Calculated properties

Q: What does r2SCAN+rVV10 give for the ligand transfer F* + Ga(NMe2)3 → NMe2* + GaF(NMe2)2, which hands NMe2 to a top Si atom (originally bonded to 3 O and 1 F) on α-cristobalite SiO2(101) with 4.9 F atoms per nm² (1.63 nm² cell) (remark: not checked against measurements)?
A: The pre-reaction adsorption energy, negative for a bound state is -0.69 eV, the net reaction energy including product desorption, relative to the separated reactants is -0.04 eV, the reaction energy from the separated reactants to the adsorbed products, before desorption is -0.73 eV and the energy of the desorbed gaseous product relative to its adsorbed state is 0.69 eV.

Task: estimate the rev-vdW-DF2 result for the elementary step SiH4(ads) + Cl(ads) → SiH3(ads) + HCl(ads) on tetragonal WSi2(112) (Si termination) precovered with 8.0 Cl nm⁻² (1.24 nm² cell) (remark: the layer has a lower arrangement that the search missed; the barrier may be too high, as the path starts above the reactants' lowest state; the surface itself rearranges; the layer rearranges into a higher form than its reference, and a lower one may exist; may include a further rebuilding of the surface).
Answer: Si-H separation at the saddle point for the dissociating bond 1.83 angstrom, dTS(H-Cl), forming bond 1.65 angstrom, ν‡ (magnitude of the imaginary frequency, fixed slab) 822 1/cm, transition-state net Bader charge of the adsorbate -0.21 e and ZPVE correction to the forward barrier height -0.08 eV

Task: estimate the r2SCAN+rVV10 result for the 8-formula-unit SrTiO3 perovskite supercell with 5 Sn substituted for Ti (one quasi-random cell, stress-free, space group P1, pseudocubic axes a ≤ b ≤ c) (remark: this method missed its lab check; the cell is polar, so this may be a frozen ferroelectric's response; its symmetry isn't settled; omits the quantum motion that keeps real SrTiO3 non-polar).
Answer: relative weight of the soft mode in the phonon part of the permittivity (E ∥ a) 0.19 and soft-mode fraction of the ionic dielectric constant along c 0.14

Task: estimate the PBE0-D3(BJ)//ωB97X-D3(BJ) result for the protolytic elimination of HF from Pt(CH3O)F5 + CH3OH to form Pt(CH3O)2F4 in the gas phase (remark: the same calculation in ωB97M-V missed its lab check on transition metals' reaction enthalpies; a species has a lower, rearranged form; strong spin-orbit coupling is left out).
Answer: 298 K reaction enthalpy -114.4 kJ/mol